Computed values

trigonal HfSnCl6 (hafnium tin chloride) (P312), at 3 gigapascals
functional: r2SCAN+rVV10
calculated electronic band gap: 2.92 eV